DFT-r2SCAN gives AlScGa2In2N6 (P1, #1) (remark: doubtful: it includes the strain energy of another functional's geometry) an energy of mixing from InGaAlN3 and InGaScN3 in the P21 structure of 13.45 meV/atom.